crystal; space group; system; method; computed bandgap energy [eV]
RbCsH₂Cl₄; I422, No. 97; (100) surface plane, 10.7 Å film; HISS+SOC; 6.9